Calculated properties

α-quartz GeO2
functional: r²SCAN
calculated bandgap: 4.09 eV
expt.: band gap = 6.6 eV (hexagonal, quartz type)